First-principles data

Q: What does PBE give for a (10-10) film of NiCdSn2 (about 7 Å thick (on the ordered crystal's own axes), with Pb for the outermost Sn)?
A: The mean density of states in a window of roughly ±0.2 eV centred on EF is 0.741 states/eV per atom.

Q: What does HSE06@PBE give for Cd2SSe [R3m]?
A: The calculated band gap is 1.53 eV.